{"formula": "cubic ZrOS", "case": "(001) slab, 5.7 Å film", "xc": "SevenNet-0+D3(BJ) (machine-learned potential)", "surface energy σ [J m-2]": 1.57}